rev-vdW-DF2 predicts that the band of the bend of OH bonded to Si (one mode per cell) at the reacting site after the step O-H* + HfCp(NMe2)3 → O-Hf(NMe2)3* + CpH on α-cristobalite SiO2(101) with 4.9 single silanols per nm² (1.6 nm² cell) (remark: such values missed their lab check in r2SCAN+rVV10; the product may have lower forms) has a harmonic normal-mode frequency of 1229 cm⁻¹.
PBEsol gives the band of the Hf-Cl stretch of Cl bonded to Hf (mixed with the antisymmetric Hf-O stretch of OH bonded to two Hf; the higher in wavenumber of 2 such; one mode per cell) at the reacting site after the step O-HfCl3* + H2O → O-HfCl2(OH)* + HCl (earlier: HfCl4 binds at O-H and loses Cl as HCl) on amorphous HfO$_2$ with a surface OH density of 6.7 nm⁻² (simulation cell of 1.2 nm²) (remark: such values missed their lab check in r2SCAN+rVV10; one small patch, and a learned potential made the glass; the product may have lower forms; less sure, as it couples to atoms that were held) a harmonic normal-mode frequency of 355 cm⁻¹.
r²SCAN+rVV10 gives the band of the antisymmetric Si-N stretch of NH bonded to two Si (mixed with the bend of NH bonded to two Si; 9 modes per cell) on β-Si3N4(0001) with 6.0 Cl and 6.0 NH per nm² (simulation cell of 1.5 nm²) (remark: such values missed their lab check in r2SCAN+rVV10) an intensity-weighted centroid of the harmonic frequencies of 967 cm⁻¹.
r²SCAN+rVV10 predicts that the band of the Al-O stretch of O bonded to Al, C and Ga (mixed with the skeletal bend at O bonded to Al, C and Ga; one mode per cell) at the reacting site after the step O-AlMe(OiPr)* + H2O → O-Al(OH)(OiPr)* + CH4 (earlier: AlMe2(OiPr) monomer binds at O-H and loses Me as CH4) on amorphous InGaZnO$_4$ with a surface OH density of 6.9 nm⁻² (simulation cell of 1.2 nm²) (remark: such values missed their lab check in r2SCAN+rVV10; one small patch, and a learned potential made the glass; the product may have lower forms) has a harmonic normal-mode frequency of 665 cm⁻¹ and a harmonic frequency with H replaced by D of 616 cm⁻¹.
r²SCAN+rVV10 gives the band of the C-C stretch of CH bonded to two C and Ru (mixed with the skeletal bend at Ru bonded to two C and 9 Ru; bend of CH bonded to two C and Ru; the 3rd highest in wavenumber of 4 such; one mode per cell) at the reacting site after the step C5H5* → C5H4* + H* (earlier: Cp is adsorbed alone) on clean (0001) surface of ruthenium (simulation cell of 1.0 nm²) (remark: such values missed their lab check in r2SCAN+rVV10; the product may have lower forms) a harmonic normal-mode frequency of 1009 cm⁻¹ and a harmonic frequency with H replaced by D of 966 cm⁻¹.